Calculated properties

Q: What does r2SCAN give for MgMnAs (magnesium manganese arsenide) in #129?
A: The D(E_F) is 0.44 per eV per atom.

Q: What does r2SCAN give for Au2TiTe3 (gold titanium telluride) in #12?
A: The band gap E_g neglecting spin-orbit coupling (r2SCAN) is 0.09 eV.

Q: What does r2SCAN give for the 99Ru Mössbauer spectrum of Zr4RuRh3 in I4/mmm?
A: The Ru Mössbauer isomer shift with respect to ruthenium metal is 0.03 mm/s, the e²qQ for Ru is 0.04 mm/s, the V_zz at the Ru nucleus is 0.50 ×10²¹ V/m² and the (V_xx − V_yy)/V_zz at the Ru site is 0.00.

Q: What does r2SCAN give for Sb3O4F in #14?
A: The modulus of elasticity in shear is 17.3 GPa, the Young's modulus is 41.8 GPa, the ν is 0.21, the mass per unit volume is 5.36 g/cc, the bulk modulus is 22.8 GPa and the A^U is 0.80.

Q: What does r2SCAN give for Pd8Ga2As (palladium gallium arsenide) in #12?
A: The plasma frequency is 3.60 eV, the rms electron group velocity at E_F is 4.81 ×10⁵ m/s, the ρλ is 19.8 ×10⁻¹⁶ Ω m², the ħω_p,min is 2.98 eV, the maximum plasma frequency is 4.43 eV and the ρ × λ (best axis) is 14.0 ×10⁻¹⁶ Ω m².

Task: estimate the r2SCAN result for Mg8Pd2Au in Immm.
Answer: orbital-resolved DOS at E_F for Pd 4d (eV⁻¹ per Pd atom) 0.092 and orbital-resolved DOS at E_F for Au 5d (eV⁻¹ per Au atom) 0.046

Q: What does r2SCAN+rVV10 give for Pb2SnAs2S6 in #147?
A: The n(As 4s) per atom summed over filled states is 1.7, the mean energy of the filled arsenic 4s states measured from the valence band edge is -11.90 eV, the n(As 4p) per atom summed over filled states is 2.8, the n(S 3p) per atom summed over filled states is 4.5 and the mean energy of the filled sulfur 3p states measured from the valence band edge is -3.54 eV.

Q: What does r2SCAN give for HoPtSi (holmium platinum silicide) in #62?
A: The bare conduction-electron plasma energy E_p is 4.21 eV, the smallest principal Drude plasma energy ħω_p is 3.49 eV, the lowest plasmon energy is 16.86 eV, the opaque-surface solar absorptance α_sol is 49 %, the visible light transmission (VLT) through a 10 nm film is 34 % and the width of the energy range where the principal components of Re ε differ in sign is 0.00 eV.

Q: What does r2SCAN give for V2CrNi9 intermetallic in #123?
A: The orbital-resolved DOS at E_F for V 3d (eV⁻¹ per V atom) is 0.93, the orbital-resolved DOS at E_F for Cr 3d (eV⁻¹ per Cr atom) is 0.87 and the orbital-resolved DOS at E_F for Ni 3d (eV⁻¹ per Ni atom) is 0.29.

Q: What does r2SCAN give for ScNiPtGa intermetallic in #164?
A: The mean Bader charge on scandium atoms is 1.66 e, the mean Bader charge on nickel atoms is -0.63 e, the mean Bader charge on platinum atoms is -1.34 e and the mean Bader charge on gallium atoms is 0.31 e.

Q: What does r2SCAN give for Ca2Pd4ZnSn3 in P-4m2?
A: The V_zz at the Ca nucleus is 0.43 ×10²¹ V/m², the (V_xx − V_yy)/V_zz at the Ca site is 0.49, the size of the Ca NMR quadrupolar coupling C_Q is 0.424 MHz, the highest Ca NQR frequency is 0.089 MHz, the V_zz at the Zn nucleus is 2.53 ×10²¹ V/m² and the (V_xx − V_yy)/V_zz at the Zn site is 0.00.

Task: estimate the r2SCAN result for genthelvite (Zn4Be3Si3O12S).
Answer: calculated minimum direct band gap 4.72 eV